1. the reaction Rh(acac)(CO)2(g) + 49/4 O3(g) → Rh(s) + 7 CO2(g) + 5/4 H2(g) + 49/4 O2(g) + 9/4 H2O(g), acac: acetylacetonate: r²SCAN+rVV10//rev-vdW-DF2 (remark: this method missed its lab check, putting depositions too far uphill) electronic reaction energy -47.24 eV, reaction free energy with each gas at 1 bar (200 °C) -53.46 eV, reaction free energy with each gas at 1 bar (300 °C) -54.74 eV, reaction free energy with each gas at 1 bar (400 °C) -56.00 eV
2. reaction Ru(acac)3(g) + 24 N2O(g) → Ru(s) + 15 CO2(g) + 21/2 H2(g) + 24 N2(g), acac: acetylacetonate: optB88-vdW//rev-vdW-DF2 (remark: this method missed its lab check, putting depositions too far uphill) electronic reaction energy -54.27 eV, reaction free energy with each gas at 1 bar (200 °C) -73.49 eV, reaction free energy with each gas at 1 bar (300 °C) -76.84 eV, reaction free energy with each gas at 1 bar (400 °C) -80.25 eV
3. reaction of MoCl4 gas with 4 Al(CH3)3 gas to form solid molybdenum, 4 Al(CH3)2Cl(g) and 2 C2H6(g): optB88-vdW//rev-vdW-DF2 (remark: this method missed its lab check, putting depositions too far uphill) electronic reaction energy -5.35 eV, reaction free energy with each gas at 1 bar (200 °C) -5.42 eV, reaction free energy with each gas at 1 bar (300 °C) -5.47 eV, reaction free energy with each gas at 1 bar (400 °C) -5.52 eV
4. reaction Ir(cod)Cp(g) + 5/11 (CH3)3CNH2(g) → Ir(s) + 1.795 cod(g) + 5/11 HCN(g), cod: 1,5-cyclooctadiene: r²SCAN+rVV10//rev-vdW-DF2 (remark: this method missed its lab check, putting depositions too far uphill) electronic reaction energy 0.79 eV, reaction free energy with each gas at 1 bar (200 °C) 0.07 eV, reaction free energy with each gas at 1 bar (300 °C) -0.07 eV, reaction free energy with each gas at 1 bar (400 °C) -0.22 eV